First-principles data

When interstitial Zn in diamond cubic Si in Fd-3m (net spin 0 μB at charge +2 and 1 μB at charge +1) is calculated with r²SCAN (remark: such values missed their lab check), the emission linewidth at 0 K for electron capture by the +2 charge state is 0.04 eV.
We ran DD-r2SCAN on a substitutional Hg impurity at the Si site in 4H-SiC (Si_h site, net magnetic moment 1 μB when the charge is -1 and 0 μB when it is -2) (remark: such values missed their lab check) and found that its emission linewidth at 0 K for electron capture by the -1 charge state is 0.34 eV and its emission FWHM at 0 K for hole capture in charge state -2 is 0.32 eV.
We ran DD-r2SCAN on Sr on Hf's site next to interstitial H in monoclinic HfO2 in P21/c (net spin 1 μB at charge -2 and 0 μB at charge -3) (remark: one charge is never the lowest (negative U); the pair isn't bound at some charges; one vibration describes it poorly; the host also self-traps holes; such values missed their lab check) and found that its emission FWHM at 0 K for hole capture in charge state -3 is 0.51 eV.
When a substitutional Ge impurity at the N site in beta-Si₃N₄ (3-coordinate N site, mean N–Si bond length 1.74 Å, spin-only moments 0 μB (charge +3) and 1 μB (charge +2), charge +2 in a higher-lying local minimum) is calculated with DD-r2SCAN (remark: it has rearranged away from the named sites; one charge is never the lowest (negative U); such values missed their lab check), the emission linewidth at 0 K for electron capture by the +3 charge state is 0.52 eV.
We ran HISS on a substitutional Os impurity at the Ga site in GaN (net magnetization 2 μB (q = +3), 1 μB (q = +2)) (remark: such values missed their lab check) and found that its emission linewidth at 0 K for electron capture by the +3 charge state is 0.40 eV.
We ran r²SCAN on a substitutional Rh impurity at the Zr site in monoclinic ZrO₂ in P2₁/c, #14 (net magnetization 1 μB (q = 0), 0 μB (q = -1)) (remark: the host also self-traps holes; such values missed their lab check) and found that its emission FWHM at 0 K for hole capture in charge state -1 is 0.46 eV.
We ran HISS on a defect pair of the Al vacancy and a substitutional Y impurity at the Al site in AlN (total spin moment of 2 μB in the +1 charge state and 3 μB in the 0 charge state, with a metastable structure in the +1 charge state) (remark: the same atoms are lower as another defect; may be a broken-symmetry spin state; the spin is unsure; such values missed their lab check) and found that its emission linewidth at 0 K for electron capture by the +1 charge state is 0.37 eV.
When Cr on Ga's site in zinc-blende GaAs in F-43m (net spin 3 μB at charge 0 and 4 μB at charge -1) is calculated with HSE (remark: such values missed their lab check), the emission linewidth at 0 K for electron capture by the 0 charge state is 0.10 eV and the emission FWHM at 0 K for hole capture in charge state -1 is 0.11 eV.
We ran HSE on a substitutional Tc impurity at the Si site in zinc-blende SiGe (ordered alloy, total magnetic moment 2 μB for q = +1 and 1 μB for q = 0) (remark: such values missed their lab check) and found that its emission linewidth at 0 K for electron capture by the +1 charge state is 0.10 eV.
When a substitutional Mo atom in diamond (C) (net magnetization 1 μB (q = +1), 2 μB (q = 0)) is calculated with DD-r2SCAN (remark: such values missed their lab check), the emission linewidth at 0 K for electron capture by the +1 charge state is 0.25 eV and the emission FWHM at 0 K for hole capture in charge state 0 is 0.14 eV.
When As on O's site in beta-Ga2O3 in C2/m (on the O site with 3 Ga neighbours at a mean 1.91 Å, net spin 1 μB at charge 0 and 0 μB at charge -1) is calculated with r²SCAN (remark: one charge is never the lowest (negative U); the host also self-traps holes; such values missed their lab check), the emission FWHM at 0 K for hole capture in charge state -1 is 0.45 eV.
We ran HSE on a substitutional Fe impurity at the In site in InP (net magnetization 5 μB (q = 0), 4 μB (q = -1)) (remark: this level is far from its measurements; such values missed their lab check) and found that its emission linewidth at 0 K for electron capture by the 0 charge state is 0.13 eV and its emission FWHM at 0 K for hole capture in charge state -1 is 0.13 eV.
We ran HISS on Li on Zn's site next to a vacancy of O in InGaZnO4 in P2/m (with its cations ordered, on the O site with 3 In + 1 Zn neighbours at a mean 2.12 Å, net spin 1 μB at charge 0 and 0 μB at charge -1) (remark: one charge is never the lowest (negative U); such values missed their lab check) and found that its emission FWHM at 0 K for hole capture in charge state -1 is 0.47 eV.
When a substitutional W impurity at the Hf site in HfZrO₄ in Pc, #7 (net magnetization 3 μB (q = -1), 2 μB (q = -2)) is calculated with r²SCAN (remark: one charge is never the lowest (negative U); the host also self-traps holes; such values missed their lab check), the emission FWHM at 0 K for hole capture in charge state -2 is 0.49 eV.
When an interstitial Ir atom in α-quartz SiO₂ in P3₂21, #154 (total spin moment of 0 μB in the +3 charge state and 1 μB in the +2 charge state, with a metastable structure in the +2 charge state) is calculated with r²SCAN (remark: a lower electronic state was found; an unsure charge correction; one charge would lose its carrier to a band; such values missed their lab check), the emission linewidth at 0 K for electron capture by the +3 charge state is 0.57 eV.